Computed values

Calculations on wurtzite GaN containing 16.7 at.% lanthanum relative to total cations ((0001) thin film under +2% biaxial strain, one quasirandom Ga₄₀La₈N₄₈ supercell) with r²SCAN+rVV10 (remark: not checked against measurements) yield a lattice constant a of 3.379 Å and a lattice constant c of 5.256 Å.

With DFT-PBEsol, we obtain for hydrogen at a Σ7 (0001) twist boundary in hexagonal close-packed ruthenium (0.75 at/nm² of solute) (remark: the same calculation in r2SCAN missed its lab check) a segregation energy from its most stable site in bulk Ru (negative if bound) (most stable site) of -0.23 eV.

With HSE06 ΔSCF on r²SCAN+rVV10 geometries, we obtain for a surface Al atom (bonded to 5 O, and to O of the adsorbate; 2.1 Å below the adsorbate-free surface's top heavy atom) beside intact adsorbed CoCp(CO)2 on amorphous Al₂O₃ with 7.2 OH groups/nm² (areal coverage of 0.90 per square nanometer) (remark: its lab check passed, but had no case like this; one small patch, and a learned potential made the glass; the surface is metastable, as it has a lower form; its calibration, in a metal, may not carry over) a core-level Al 2p3/2 binding energy (from the vacuum level of the adsorbate-free surface, calibrated to one measured line) of 80.00 eV.

With HISS, we obtain for nitrogen incorporated in place of oxygen in an amorphous Ga-Zn-O network (Ga-to-Zn ratio of 1 to 5) (where the host O had one 1.82 Å bond to Ga and three bonds to Zn of 1.96, 2.02 and 2.38 Å) (remark: a learned potential made the glass; not checked against measurements, and a related check on crystals missed; one site in one model) a reaction energy of filling the O vacancy (negative if favourable) (from ½N2, charge 0 when empty and -1 when filled, Fermi level at the conduction band minimum) of -0.42 eV and a reaction energy of filling the O vacancy (negative if favourable) (from ½N2, charge +2 when empty and -1 when filled, Fermi level at the conduction band minimum) of -2.65 eV.

With RPBE + defect scattering theory, we obtain for the Tiᵢ defect in orthorhombic titanium disilicide (space group Cmcm) (displacing one Si atom from its lattice site) (remark: not checked against measurements; less reliable, as a host atom has left its site; another form may be the real one) a residual resistivity in the dilute limit (averaged over directions) of 62.0 μΩ cm per at.%.

With r²SCAN + a Boltzmann size-effect model, we obtain for MoP (space group P-6m2) ((11-20) top surface, current along [0001], single crystal with fully diffuse surfaces) (remark: not checked against measurements; its bulk resistivity comes from a calculation that missed its lab check) a thin-film resistivity at 295 K (5 nm thick) of 15.4 μΩ cm, a thin-film resistivity at 295 K (10 nm thick) of 12.1 μΩ cm and a thin-film resistivity at 295 K (20 nm thick) of 10.4 μΩ cm.

Calculations on isolated Al atom on defective free-standing ML 1H-MoS₂ (one V_S, upper S sublayer) with r²SCAN+rVV10 (remark: not checked against measurements; assumes that the spin changes freely) yield a barrier to pass through the sheet from where it lands (from above) of 4.17 eV and a barrier to pass through the sheet from where it lands (from below) of 3.59 eV.

Calculations on the reaction C5H7O2* + H2 → Hacac + H* at a full inhibitor layer of acetylacetone (enol) (bound by Hacac → C5H7O2* + ½ H2; 2.7 per nm²) on bare W(110) surface (1.48 nm² supercell, gas pressure 10 Pa) with transition-state theory on optB88-vdW//r²SCAN+rVV10 (remark: r2SCAN+rVV10 missed its lab check on layers' densities and losses; the loss may only thin the layer) yield a log10 of the net rate per site in s⁻¹, ignoring competing reactions (150 °C) of -17.8, a log10 of the net rate per site in s⁻¹, ignoring competing reactions (250 °C) of -11.5, a log10 of the net rate per site in s⁻¹, ignoring competing reactions (350 °C) of -8.1 and a log10 of the net rate per site in s⁻¹, ignoring competing reactions (450 °C) of -5.7.

With rev-vdW-DF2, we obtain for the surface reaction CH₃CHCH₂_ads → CH₃CHCH_ads + H_ads on CoAl(110), Al/Co termination (remark: this method missed its lab check) an activation barrier from the adsorbed reactant of 0.27 eV and an energy of the transition state relative to the gas-phase reactant of -1.12 eV.

With rev-vdW-DF2, we obtain for Ti(NH2)F3 adsorbed on N/Ti-terminated TiN(100) (remark: this method missed its lab check) a formation energy (against Ti(s), HF(g), NH3(g) and H2(g)) of -8.00 eV.

With hybrid DFT (HSE06), we obtain for tetragonal Y₂CoGa₈ (space group P4/mmm) (r2SCAN-relaxed structure) a mean Fermi velocity of 8.68 ×10⁵ m/s.

With DFT (r2SCAN), we obtain for the Cuᵢ defect in cubic zirconium carbide (space group Fm3̄m) (remark: not checked against measurements) a solution energy (against bulk Cu) of 4.82 eV.

Calculations on the reaction Cl(g) → Cl(surface) on bare Pt(111) following chlorine adsorption, 5.0 × 10¹⁴ cm⁻² Cl added (A = 0.80 nm² per surface cell) with rev-vdW-DF2//r²SCAN+rVV10 (remark: r2SCAN+rVV10 missed its lab check; r2SCAN+rVV10's magnetism here may be an artefact) yield a mean reaction energy (from zero up to this coverage) of -2.78 eV.

With hybrid DFT (HSE06), we obtain for hexagonal HfCo₃B₂ (space group P6/mmm) (r2SCAN-relaxed structure) (remark: the lattice has imaginary phonons at 295 K in one or more functionals) a ballistic conductance per area (across the (0001) plane) of 0.912 ×10¹⁵ S/m², a ballistic conductance per area (across the (10-10) plane) of 0.328 ×10¹⁵ S/m², a ballistic conductance per area (across the (11-20) plane) of 0.327 ×10¹⁵ S/m² and a ballistic conductance per area (across the (10-11) plane) of 0.792 ×10¹⁵ S/m².

Calculations on the gas-phase dissociative ionization e⁻ + SiH2Me2 → SiHMe2 + H⁺ + 2 e⁻ with ωB97M-V//ωB97X-D3(BJ) (remark: not checked against measurements) yield a thermochemical threshold energy at 0 K of 17.46 eV.

With PBEsol ΔSCF on r²SCAN+rVV10 geometries, we obtain for a C atom (bonded to 3 H and C) of intact adsorbed EtSH on bare, unpassivated (110) NiAl (areal coverage of 1.08 per square nanometer) (remark: not checked against measurements; the hole is probably overscreened in this small cell; a charge-transfer final state, so the main line may lie higher) a core-level C 1s binding-energy shift (relative to C bonded to 3 H and C in gaseous EtSH, after adding the adsorbate-free surface's work function) of -0.27 eV.

With transition-state theory on ωB97M-V//PBE0-D3(BJ), we obtain for the gas-phase reaction Ta(OEt)5 + H2 → TaH(OEt)4 + EtOH (remark: not checked against measurements; the saddle lies below the separated products) a log10 of the rate per molecule in s⁻¹ under 100 Pa of the co-reactant (200 °C) of -9.1, a log10 of the rate per molecule in s⁻¹ under 100 Pa of the co-reactant (300 °C) of -6.9 and a log10 of the rate per molecule in s⁻¹ under 100 Pa of the co-reactant (400 °C) of -5.4.

With RPBE ΔSCF on r²SCAN+rVV10 geometries, we obtain for a surface Ni atom (bonded to 5 Si, and to Zr of the adsorbate; 1.3 Å below the adsorbate-free surface's top heavy atom) beside intact adsorbed ZrCl4 on clean NiSi(010) (Pnma setting, b the shortest axis) (areal coverage of 0.89 per square nanometer) (remark: its lab check passed, but had no case like this; the thin slab distorts; the surface is metastable, as it has a lower form; a bond of the surface opens) a core-level Ni 2p3/2 binding-energy shift (relative to the substrate's own line) of -0.46 eV.

With r²SCAN with HSE06 band edges, we obtain for Cr on B's site in zinc-blende BP (space group F-43m) (remark: this method missed its lab check on levels) a zero phonon line (hole capture at charge 0) of 1.03 eV.

With HISS, we obtain for a stack of amorphous Al2O3 on amorphous InGaZn4O7 (interface 1) (remark: one small model of the interface; the same calculation in HSE06 missed its lab check) a valence band offset (VBM of amorphous InGaZn4O7 less that of amorphous Al2O3) of -0.06 eV and a conduction band offset (CBM of amorphous Al2O3 less that of amorphous InGaZn4O7) of 3.18 eV.

With r²SCAN+rVV10, we obtain for wurtzite Al0.67Sc0.33N with B on 16.7% of the cation sites ((0001) film at -3% biaxial strain, one quasi-random Al24Sc16B8N48 cell, single domain) (remark: this method missed its lab check) a piezoelectric constant d33,f of a clamped film (along its normal) of 5.17 pm/V.

Calculations on the gas-phase reaction [AlH2(OMe)]2 → 2 AlH2(OMe) with a collision-limit estimate on ωB97M(2)//PBE0-D3(BJ) (remark: not checked against measurements) yield a log10 of an upper bound on the high-pressure rate constant in s⁻¹ (200 °C) of -7.0, a log10 of an upper bound on the high-pressure rate constant in s⁻¹ (300 °C) of -2.3 and a log10 of an upper bound on the high-pressure rate constant in s⁻¹ (400 °C) of 0.9.

With RPBE//rev-vdW-DF2, we obtain for the reaction CHCHC* → CHCC* + H* on Al-terminated Al3Ti(110) (remark: not checked against measurements) a reaction energy (each species adsorbed separately) of 0.27 eV.

With DFT (r2SCAN), we obtain for antipolar orthorhombic (Pbca) Hf0.5Zr0.5O2 with La on 12.5% of the cation sites, Ce on 6.25% of the cation sites and compensating vacancies on 3.12% of the O sites (stress-free, one quasi-random Hf13Zr13La4Ce2O62 cell) (remark: not checked against measurements; the antipolar phase is strongly distorted) a shortest edge of the pseudocubic cell of 5.164 Å, a middle edge of the pseudocubic cell of 5.192 Å and a longest edge of the pseudocubic cell of 5.284 Å.

With DFT (r2SCAN), we obtain for wurtzite GaN with Ca on 4.17% of the cation sites and Ta on 2.08% of the cation sites (stress-free, one quasi-random Ga45Ca2TaN48 cell, single domain) (remark: not checked against measurements) a piezoelectric constant e33 of 0.80 C/m², a piezoelectric constant e31 of -0.40 C/m², a piezoelectric constant e15 of -0.28 C/m² and a piezoelectric constant e31,f of a clamped film of -0.63 C/m².

Calculations on a Zn atom (bonded to 3 O; to 4 O without the defect; 3.77 Å from the defect) at interstitial H (charge -1; as a hydroxyl; nearest metals Zn at 2.5 Å, In at 2.6 Å, In at 2.6 Å, Ga at 2.7 Å and Zn at 2.9 Å) in a-In–Ga–Zn–O with cation ratio In:Ga:Zn = 5:1:6 with DFT (r2SCAN) (remark: such values missed their lab check; a learned potential made the glass; it may ionize in a larger cell; metals trap two of the electrons, and in HSE06 such forms are almost never as stable as charge +1) yield a quadrupole coupling C_Q of ⁶⁷Zn of 50.3 MHz and a field-gradient asymmetry η of 0.33.

With RPBE//r²SCAN+rVV10, we obtain for a full inhibitor layer of (diethylamino)trimethylsilane (bound by SiMe3(NEt2) → C4H10N* + SiC3H9*) on bare Mo(110) surface (1.54 nm² periodic slab, molecular surface concentration 1.3 nm⁻²) (remark: r2SCAN+rVV10 missed its lab check on layers' densities and losses) a mean reaction energy per molecule of -0.13 eV and a reaction energy of putting back the most weakly held molecule of 0.12 eV.

With RPBE on rescaled r²SCAN geometries, we obtain for a freestanding 1.24-nm-thick (100)-oriented thin film of cubic cobalt disilicide (space group Fm3̄m) (thickness 9 atomic layers, two Si-terminated surfaces, plus an ordered top-side Cl adlayer, areal density 7.1 at./nm²) a density of states at the Fermi level (per atom of the conductor) of 0.423 states/(eV atom).

With scalar-relativistic LDA, we obtain for an isolated system of one neutral vanadium atom and one neutral thallium atom (lowest state found, E(AB) − E(A) − E(B)) (remark: not checked against measurements) an interaction energy (0.7 Å apart) of 755.9 eV, an interaction energy (0.8 Å apart) of 447.4 eV and an interaction energy (0.9 Å apart) of 276.8 eV.

With ωB97M-V//ωB97X-D3(BJ), we obtain for the gas-phase dissociation MoMeF⁻ → MoMe + F⁻ (remark: not checked against measurements; a ground state's spin is unsure) a dissociation energy at 0 K of 2.82 eV.

Calculations on near-interface oxygen vacancy in a-Al₂O₃/a-SiO₂ (distance to interface 2 = 0.1 Å, in a-SiO₂, nearest neighbors 1 × Al, 1 × Si) with hybrid DFT (HSE06) (remark: one site in one model; a metastable level; a nearby site is lower; a lower state of another sort isn't counted; includes a wider rearrangement of the stack; not converged with the cell's size; this method missed its lab check) yield a transition level above valence band of amorphous Al2O3 (+2/+1) of 1.98 eV, a transition level below conduction band of amorphous Al2O3 (+2/+1) of 3.45 eV, a transition level above valence band of amorphous SiO2 (+2/+1) of 2.47 eV and a transition level below conduction band of amorphous SiO2 (+2/+1) of 5.01 eV.

Calculations on an isolated system of one neutral tungsten atom and one neutral platinum atom (collision treated classically, repulsive wall only, lowest state found, as a function of relative translational energy) with scalar-relativistic ωB97M-V (remark: not checked against measurements) yield a momentum-transfer cross section (at 100 eV) of 5.25 Å², a momentum-transfer cross section (at 300 eV) of 3.60 Å², a momentum-transfer cross section (at 1000 eV) of 2.19 Å² and a momentum-transfer cross section (at 3000 eV) of 1.30 Å².